Computed values

- on-top (AbA AbA) configuration of parallel double-layer MoSe₂, at -1% biaxial strain, sites lettered from the bottom, anions in capitals: HSE06-D3(BJ) on r2SCAN+rVV10 geometries (remark: not checked against measurements; sensitive to the layer spacing, which this method didn't relax) energy relative to AbA BcB stacking 133.42 meV per unit cell
- bilayer MoSe₂ (bottom)/MoSSe (top, Se-Mo-S going up) with stacking sequence AbA CaC, sites lettered from the bottom, anions in capitals, strained to a common lattice: rev-vdW-DF2 (remark: not checked against measurements; sensitive to the choice of valence shells) energy relative to AbA BcB stacking -0.94 meV per unit cell, interlayer spacing between the facing atomic planes 3.182 Å